DFT results

Calculations on a substitutional iron dopant in Si (charge +1, spin 3/2, about Cs symmetry, nucleus: Si with 4 Si at 2.32 to 2.36 Å, 3.95 Å from the atom with the most spin, mean of 2 alike) with HSE06 (remark: not fully relaxed; may be spin-contaminated; not a gapped ground state in this method; sensitive to the k-mesh; the isotropic part lacks core polarization) yield an isotropic ²⁹Si hyperfine parameter A_iso of -4.08 MHz and an anisotropic HF interaction constant b for ²⁹Si (defined by A∥ = a + 2b) of -0.64 MHz.